DFT results

orthorhombic O4 Pd1 Ti1 [#65] / DFT-HSE06 / computed direct band gap: 1.28 eV / computed band gap in the presence of spin-orbit coupling: 1.28 eV / computed E$_g$^dir (with SOC): 1.31 eV
C13H14O3S [P-1] / DFT-HSE06 / computed direct band gap: 4.45 eV / computed band gap in the presence of spin-orbit coupling: 4.41 eV